Computed values

Task: estimate the PBE0 result for α-quartz germanium oxide (P3121, #152).
Answer: calculated electronic band gap 6.1 eV
In experiments on it, the band gap is 6.6 eV (hexagonal, quartz type).

Task: estimate the rSCAN result for Ca1 F4 Mg1 (P4/mmm, #123).
Answer: calculated electronic band gap 6.9 eV